Simulation summary

Formula; Symmetry; Method; r2SCAN electron mean free path at 300 K [nm]
YCuSi; P63/mmc; phonons alone in r²SCAN, at 300 K; 8.5
TiSiTe; P4/nmm; phonons alone in r²SCAN, at 300 K; 14.1